Simulation summary

- 40 nm of Si with 6×10²⁰ cm⁻³ P on 1×10¹⁸ cm⁻³ B, after 0.001 s at 1150 °C: our DFT code (PBEsol) sheet resistance (Rsh) 130 Ω/sq, active dopant concentration at zero depth 31.9 10¹⁹ cm⁻³
- Si:As (20 nm, 4×10²⁰ cm⁻³) on Si:B (4×10¹⁸ cm⁻³) annealed for 0.001 s at 1200 °C: VASP (r²SCAN) with the Fermi model sheet resistance (Rsh) 353 Ω/sq, active dopant concentration at zero depth 16.5 10¹⁹ cm⁻³
- Si:P (20 nm, 7×10²⁰ cm⁻³) on Si:In (1×10¹⁸ cm⁻³) annealed for 0.005 s at 1250 °C: VASP (LDA) sheet resistance (Rsh) 191 Ω/sq, active dopant concentration at zero depth 43.1 10¹⁹ cm⁻³